Computed values

ScGaN2 (space group R3m, #160) was studied in HSE06, where its formation energy per atom equals -1.09 eV atom⁻¹.

Mg3S2Se (space group Immm) was studied in PET-OMAD-S (machine-learned potential), where its formation energy per atom equals -1.41 eV atom⁻¹.

Within HSE06, Sc2ZrZn (space group P4/mmm) is found to have a formation energy per atom of -0.20 eV atom⁻¹.

Within optB86b-vdW, VIrGe (space group F-43m, #216) is found to have a formation energy per atom of -0.43 eV atom⁻¹.

Within SCAN, Pb2TiSnO6 (space group P4mm, #99) (remark: doubtful: it includes the strain energy of another functional's geometry) is found to have a formation energy per atom of -2.05 eV atom⁻¹.

Y2Mn2CoRuGe4 (space group C222, #21) was studied in r2SCAN, where its formation energy per atom equals -0.63 eV atom⁻¹.

Within rSCAN, Mg2GeSe4 (space group Fd-3m, #227) is found to have a formation energy per atom of -0.87 eV atom⁻¹.

Within MACE-MPA-0 (machine-learned potential), NaMgSb (space group F-43m) is found to have a formation energy per atom of -0.43 eV atom⁻¹.

half-Heusler NbFeBi was studied in r2SCAN, where its formation energy per atom equals 0.16 eV atom⁻¹.

Cd2In2O5 (space group R3m, #160) was studied in HSE06, where its formation energy per atom equals -1.31 eV atom⁻¹.

NiCuSb2 (space group P-3m1, #164) was studied in RPA@r²SCAN, where its formation energy per atom equals -0.17 eV atom⁻¹.

Within r2SCAN, Cs2PbMnBr6 (space group P-3m1, #164) is found to have a formation energy per atom of -1.65 eV atom⁻¹.

Within LDA, Cs2CaSe2 (space group Ibam, #72) (remark: doubtful: it includes the strain energy of another functional's geometry) is found to have a formation energy per atom of -1.44 eV atom⁻¹.

Within HSE06, PtCu2Al2 (space group Cm) is found to have a formation energy per atom of -0.59 eV atom⁻¹.

SnSi7C8 (space group R3m, #160) was studied in PET-OMat-S+D3(BJ) (machine-learned potential), where its formation energy per atom equals -0.10 eV atom⁻¹.

Within r2SCAN, Hg2MgTe3 (space group Imm2, #44) is found to have a formation energy per atom of -0.47 eV atom⁻¹.

Within MS-B86bl, CsHgInBr6 (space group P312) is found to have a formation energy per atom of -0.93 eV atom⁻¹.

LuRhAu2 (space group P4/mmm, #123) was studied in BEEF-vdW, where its formation energy per atom equals -0.67 eV atom⁻¹.

Within PBEsol, RbNaAl2Si2 (space group P4mm, #99) is found to have a formation energy per atom of -0.07 eV atom⁻¹.

Within MACE-MPA-0 (machine-learned potential), SrGe2 (space group R-3m, #166) is found to have a formation energy per atom of -0.45 eV atom⁻¹.

Si4GePt3 (space group R3, #146) was studied in r2SCAN, where its formation energy per atom equals -0.16 eV atom⁻¹.

Within r2SCAN, Mo2MnVPt4 (space group Cmmm, #65) (remark: doubtful) is found to have a formation energy per atom of -0.42 eV atom⁻¹.

Within rVV10, BiSb3Se6 (space group Pmn21) is found to have a formation energy per atom of -0.27 eV atom⁻¹.

Within SevenNet-0 (machine-learned potential), Ag2ZnF4 (space group I-4) is found to have a formation energy per atom of -1.46 eV atom⁻¹.

Within SevenNet-0 (machine-learned potential), Ru2CoPtNi2Al6 (space group I4mm, #107) is found to have a formation energy per atom of -0.77 eV atom⁻¹.

Nb2Ru2CN2 (space group Imm2, #44) was studied in r2SCAN, where its formation energy per atom equals -0.28 eV atom⁻¹.

TaFeRh2 (space group P4/mmm) was studied in HSE06 (remark: doubtful), where its formation energy per atom equals -0.65 eV atom⁻¹.

LiMgBN2 (space group I-4m2, #119) was studied in PET-OMAD-S (machine-learned potential), where its formation energy per atom equals -0.98 eV atom⁻¹.

Within OFR2, Cs2IrClBr5 (space group I4mm, #107) is found to have a formation energy per atom of -1.28 eV atom⁻¹.

Within MACE-MPA-0 (machine-learned potential), Hf4Nb4ZnIn (space group Cmmm, #65) is found to have a formation energy per atom of -0.10 eV atom⁻¹.

Within PBEsol, CdZnSSe (space group R3m, #160) is found to have a formation energy per atom of -0.65 eV atom⁻¹.

Within WC, Zr2TiZn (space group P42/mmc) (remark: doubtful: it includes the strain energy of another functional's geometry) is found to have a formation energy per atom of -0.12 eV atom⁻¹.